First-principles data

At the rev-vdW-DF2 level, Ti(N(CH3)2)2Cp adsorbed on Si/Ti-terminated C54-TiSi2(131) (axes a < b < c) shows a longest C-N bond length within the adsorbate of 1.49 Å, a longest Ti-C bond length within the adsorbate of 2.44 Å and a longest C-C bond length within the adsorbate of 1.42 Å.